Ti₇GaN₂ (space group Fm-3m); r²SCAN; unscreened Drude ħω_p: 2.74 eV; first (lowest) plasmon energy: 14.57 eV; absorptance averaged over the solar spectrum in the opaque limit: 46 %; visible light transmittance of a 10 nm film: 21 %; mean interband ε″ (800–2500 nm): 31
C18H9BBrF2N3 (space group P-1); r2SCAN+rVV10; avg. Bader vol. (C): 9.8 Å³; avg. Bader vol. (H): 6.5 Å³; avg. Bader vol. (B): 1.2 Å³; avg. Bader vol. (N): 15.6 Å³; avg. Bader vol. (Br): 36.2 Å³; avg. Bader vol. (F): 16.2 Å³